rock-salt AgBr (Fm-3m); DFT (LDA); G_iso: 12.4 GPa; Young's modulus (isotropic average): 34.8 GPa; Poisson's ratio of a randomly oriented polycrystal: 0.408; elastic stiffness coefficient c11: 96.3 GPa; elastic stiffness coefficient c12: 46.7 GPa; elastic stiffness coefficient c13: 46.7 GPa; vs measured: shear modulus 8.7 GPa (isotropic-solid value), Young's modulus 25.3 GPa, Poisson's ratio 0.401 (isotropic-solid value), C11 56.3 GPa (cubic, single crystal, 298 K), C12 33 GPa (rock-salt, single crystal, 300 K)